Simulation summary

polar orthorhombic (Pca21) ZrO2 with Ba on 3.12% of the cation sites and compensating vacancies on 1.56% of the O sites, (111) film at +1% biaxial strain, one quasi-random Zr31BaO63 cell by r2SCAN+rVV10 => Born effective charge Z* of Ba (average) 2.85 e, Born effective charge Z* of Zr (average) 5.35 e, Born effective charge Z* of O (average) -2.68 e
monoclinic (P21/c) Hf0.5Zr0.5O2 with Ba on 3.12% of the cation sites and compensating vacancies on 1.56% of the O sites, clamped to the polar phase's (111) plane at +1% biaxial strain, in its own lowest orientation, one quasi-random Zr16Hf15BaO63 cell by r2SCAN+rVV10 => Born effective charge Z* of Ba (average) 2.90 e, Born effective charge Z* of Hf (average) 5.20 e, Born effective charge Z* of Zr (average) 5.26 e, Born effective charge Z* of O (average) -2.62 e
monoclinic P21/c HfO2 with 3.12% cation-site Ba doping and 1.56% of O sites vacant for charge compensation, in-plane cell vectors of the polar phase's (001) plane scaled by -3% biaxial strain, own orientation of lowest energy, one special quasi-random Hf31BaO63 cell by r2SCAN+rVV10 => Born effective charge Z* of Ba (average) 2.92 e, Born effective charge Z* of Hf (average) 5.14 e, Born effective charge Z* of O (average) -2.58 e